compound & space group & case & functional & remark & result \\
\hline
ScTeI & Pmmn & - & r²SCAN+D3(BJ) & - & reciprocal of the direction-averaged inverse hole effective mass 0.354 m_0 \\
tetragonal AgCs5Br4 & I4/mmm & - & r²SCAN & - & reciprocal of the direction-averaged inverse hole effective mass 0.716 m_0 \\
trigonal CdPb2I6 & P-31m & - & PBEsol+D3(BJ) & - & reciprocal of the direction-averaged inverse hole effective mass 0.745 m_0 \\
RbFeO6I & P312 & - & r²SCAN+rVV10 & doubtful & reciprocal of the direction-averaged inverse hole effective mass 3.551 m_0 \\
monoclinic ordered CoPTe0.25Se0.75 & Pc & - & SOGGA & - & reciprocal of the direction-averaged inverse hole effective mass 0.500 m_0; energy of mixing ΔE_mix (reference states: CoPSe and CoPTe, both in space group Pbca) 20.75 meV/atom \\
trigonal ordered Mg0.25Cd0.5Zn0.25Se & P3m1 & - & r²SCAN+D3(BJ) & - & reciprocal of the direction-averaged inverse hole effective mass 0.380 m_0 \\
hexagonal SnO2 & P63/mmc & - & HSE06 & doubtful & reciprocal of the direction-averaged inverse hole effective mass 3.604 m_0 \\
SiAsS & P-1 & sheet, 4 layers & r²SCAN+D3(BJ) & - & reciprocal of the direction-averaged inverse hole effective mass 1.755 m_0 \\
hexagonal Sr3Na3AsSb2 & P-62m & - & r²SCAN & - & reciprocal of the direction-averaged inverse hole effective mass 0.290 m_0 \\
2H-SnS2 & - & 2D slab, 5-layer stack & r²SCAN+D3(BJ) & - & reciprocal of the direction-averaged inverse hole effective mass 2.679 m_0 \\
orthorhombic ordered Mg0.4Cd0.6S0.2Te0.8 & Imm2 & - & OFR2 & - & reciprocal of the direction-averaged inverse hole effective mass 0.503 m_0 \\
trigonal SnPb2STe2 & P-3m1 & - & LDA & doubtful: the gap is so narrow that the bands may be inverted & reciprocal of the direction-averaged inverse hole effective mass 0.091 m_0 \\
Cd3ZnTe4 & Cm & - & TASK & - & reciprocal of the direction-averaged inverse hole effective mass 0.339 m_0 \\
BaTiV2O8 & P-3m1 & - & r²SCAN & doubtful & reciprocal of the direction-averaged inverse hole effective mass 2.172 m_0 \\
CaYO2Cl & C2/m & - & PBEsol & doubtful & reciprocal of the direction-averaged inverse hole effective mass 1.658 m_0 \\
monoclinic ordered Ba0.5Sr0.5Nb2O6 & P2/m & - & PBEsol & doubtful & reciprocal of the direction-averaged inverse hole effective mass 1.726 m_0 \\
rhombohedral LaH2Cl & R-3m & 2D slab, number of layers: 1 & TASK & - & reciprocal of the direction-averaged inverse hole effective mass 0.351 m_0 \\
monoclinic CuPbF4 & C2/m & - & r²SCAN & - & reciprocal of the direction-averaged inverse hole effective mass 1.666 m_0; maximum local spin moment 0.747 μB \\
monoclinic ordered H3In0.5Ga0.5NF3 & Cm & - & r²SCAN & doubtful & reciprocal of the direction-averaged inverse hole effective mass 4.303 m_0 \\
monoclinic SnCd2O4 & C2/m & - & r²SCAN+rVV10 & doubtful & reciprocal of the direction-averaged inverse hole effective mass 1.716 m_0 \\
rhombohedral ordered PbS0.2Te0.8 & R-3m & - & LDA & - & reciprocal of the direction-averaged inverse hole effective mass 0.110 m_0 \\
monoclinic Sn2HfS4Se2 & C2/m & - & rVV10 & doubtful: the gap is so narrow that the bands may be inverted & reciprocal of the direction-averaged inverse hole effective mass 0.554 m_0 \\
Mg3ZnC4N8 & R-3m & - & vdW-DF2 & doubtful & reciprocal of the direction-averaged inverse hole effective mass 1.020 m_0 \\
monoclinic VMg2I6 & C2/m & 2D slab, number of layers: 1 & HSE06+D3(BJ) & - & reciprocal of the direction-averaged inverse hole effective mass 1.475 m_0; maximum local spin moment 2.818 μB \\
monoclinic As4O2Se3S & Cm & - & HSE06+D3 & - & reciprocal of the direction-averaged inverse hole effective mass 0.633 m_0 \\
monoclinic ReTl2Br6 & C2/m & 2D slab, number of layers: 1 & rVV10 & not the ground state & reciprocal of the direction-averaged inverse hole effective mass 1.910 m_0; maximum local spin moment 2.081 μB \\
rhombohedral Bi2AuRb2Cs3 & R-3m & - & PBEsol & - & reciprocal of the direction-averaged inverse hole effective mass 0.850 m_0; G_VRH 6.15 GPa; aggregate Young's modulus Y (VRH) 16.06 GPa; C11 26.23 GPa; C12 11.01 GPa; C13 4.14 GPa \\
tetragonal ordered ZrSi0.5Ge0.5O4 & I-4m2 & - & SOGGA & - & reciprocal of the direction-averaged inverse hole effective mass 2.713 m_0; G_VRH 92.17 GPa; aggregate Young's modulus Y (VRH) 241.8 GPa; C11 379.8 GPa; C12 77.71 GPa; C13 147.1 GPa \\
tetragonal ordered Mg0.4Zn0.6S0.8Se0.2 & I-4m2 & - & r²SCAN+D3(BJ) & - & reciprocal of the direction-averaged inverse hole effective mass 0.528 m_0 \\
monoclinic Pt2SnS6 & C2/m & - & MGGAC & - & reciprocal of the direction-averaged inverse hole effective mass 1.192 m_0 \\
monoclinic Al2Sc2YN5 & C2/m & - & PBEsol & - & reciprocal of the direction-averaged inverse hole effective mass 0.460 m_0 \\
orthorhombic ordered ScOCl0.5Br0.5 & Pmm2 & 2D slab, number of layers: 1 & r²SCAN+D3(BJ) & - & reciprocal of the direction-averaged inverse hole effective mass 1.119 m_0 \\